A B-on-C substitution (site 2 of 2) in Ta₄AuC₃ (P6₃/mmc) (with 5.56% boron) was studied in r2SCAN, where its density of electronic states g(E) within roughly 0.4 eV on either side of the Fermi level equals 0.365 states/eV per atom.
Within r2SCAN, Zn substituting for In (site 2 of 3) in Ca2AgIn8 (P4/mmm) (1 in 32) is found to have a density of electronic states g(E) within roughly 0.4 eV on either side of the Fermi level of 0.404 states/eV per atom.
Within r2SCAN, Hf₂MnB₂(101) surface (P4/mbm) (4.4 Å thick) is found to have a surface energy γ of 3.15 J/m^2.
Within LDA, BaIrRh₂In₄ (R-3m) is found to have a density of electronic states g(E) within roughly 0.2 eV on either side of the Fermi level of 0.533 states/eV per atom.
SrVCoP₂(100) surface (I-4m2) (7.6 Å thick) was studied in PBEsol, where its nearest-neighbor distance averaged over all atoms equals 2.406 Å, its geometric slab thickness excluding atomic radii equals 5.868 Å and its separation of the closest pair of atoms equals 2.139 Å.
An Al-on-W substitution in hexagonal WSi₂ (P6₂22) (1-in-9 replacement) was studied in r2SCAN, where its length of lattice vector a equals 4.610 Å, its cell length c equals 6.561 Å, its mean dopant-site bond length (CN = 10) equals 2.625 Å and its relative change in volume per atom equals 0.634 %.
NdCoGe₂(001) surface (Cmcm) (4.1 Å thick) was studied in PBEsol, where its magnetization M equals 0.84 μ_B/atom.
Within r2SCAN, TaRu₃ (R-3m) is found to have a volume per atom of 14.5 A^3/atom.